[PBEsol] Ba₄AlIn₃Sn₄H₄ [P3m1]: E_form = -0.52 eV/atom
[r²SCAN+SOC] scandium niobium germanide ScNbGe [P4/nmm]: E_form = -0.73 eV/atom
[MACE-MPA-0 (machine-learned potential)] GeSi₁₃ [R3m]: E_form = 0.00 eV/atom
[rMS-RPBEl] palladium platinum germanide PdPtGe [I4̄m2] (remark: doubtful: it includes the strain energy of another functional's geometry): E_form = -0.49 eV/atom
[PBEsol] Ti₂Pt₂CoCu₃ intermetallic [Pm]: E_form = -0.45 eV/atom
[HSE06+D3(BJ)] Hf₄Ta₄TeSe₃ [I4mm]: E_form = -0.83 eV/atom
[r2SCAN] Ti6In2N [Fm-3m]: E_form = -0.62 eV/atom
[SevenNet-0 (machine-learned potential)] HfSn₂GeO₈ [Immm]: E_form = -2.11 eV/atom
[PBEsol] barium niobium oxide Ba₅Nb₄O₁₅ [P3̄m1]: E_form = -3.02 eV/atom
[r²SCAN+D3(BJ)] hafnium zirconium titanium selenide Hf₂ZrTiSe₈ [P2/m], two-dimensional crystal, 1L: E_form = -1.40 eV/atom
[HSE06] calcium platinum silicide CaPtSi [Pnma] (remark: doubtful: it includes the strain energy of another functional's geometry): E_form = -0.99 eV/atom
[PBEsol] Y₂IrNi intermetallic [P2₁/m]: E_form = -0.62 eV/atom
[PET-OMAD-S (machine-learned potential)] Pb₄Sn₄Se₂Te₃S₃ [C2/m]: E_form = -0.41 eV/atom
[rVV10] Ti₂SnS₄Te₂ [Cm]: E_form = -0.83 eV/atom
[vdW-DF-cx] niobium tin sulfide Nb₂Sn₃S₁₀ [C2/m] (remark: doubtful: it includes the strain energy of another functional's geometry): E_form = -0.74 eV/atom
[PBEsol] Rh₄Pt intermetallic [I4/m]: E_form = -0.02 eV/atom
[SCAN+rVV10] Cs2BaCd2O4 [C2/m] (remark: doubtful: it includes the strain energy of another functional's geometry): E_form = -1.67 eV/atom
[r2SCAN] Sn₃Ge₃Si₅C [Cm]: E_form = 0.27 eV/atom
[PBEsol+D3(BJ)] Ga2Al3P5 [Cm] (remark: doubtful: it includes the strain energy of another functional's geometry): E_form = -0.44 eV/atom
[SevenNet-0 (machine-learned potential)] HgZn3STe3 [P3m1]: E_form = -0.43 eV/atom
[r²SCAN-L] HfZr2NbN4 [R-3m] (remark: doubtful: it includes the strain energy of another functional's geometry): E_form = -1.69 eV/atom
[r²SCAN+rVV10] VHf₂SeS₅ [Cm]: E_form = -1.52 eV/atom
[vdW-DF-C09] VMoCu₁₀ intermetallic [C2/m] (remark: doubtful: it includes the strain energy of another functional's geometry): E_form = 0.23 eV/atom
[optB88-vdW] SrMg6AlIn [P4mm]: E_form = -0.16 eV/atom
[r2SCAN] MgAsP [Pna21]: E_form = -0.42 eV/atom
[PBEsol+D3] Ca₅Ag intermetallic [C2/m] (remark: doubtful: it includes the strain energy of another functional's geometry): E_form = -0.08 eV/atom
[HSE06] yttrium aluminum nitride Y₃AlN₄ [Pm3̄m]: E_form = -1.46 eV/atom
[PBEsol] FeCo₇Pd₄ intermetallic [P3m1]: E_form = 0.10 eV/atom
[r²SCAN+rVV10] tantalum chromium oxide Ta₂Cr₂O₁₁ [R3̄m], two-dimensional crystal, 1L: E_form = -2.34 eV/atom
[AM05] V₄Cr₃Ru intermetallic [Pmmm] (remark: doubtful: it includes the strain energy of another functional's geometry): E_form = -0.19 eV/atom
[HSE06] Ag4Cu3Al [R3m] (remark: doubtful: it includes the strain energy of another functional's geometry): E_form = 0.05 eV/atom
[MACE-MPA-0 (machine-learned potential)] ZrSnS2Se2 [Cm] (remark: doubtful: it includes the strain energy of another functional's geometry): E_form = -0.85 eV/atom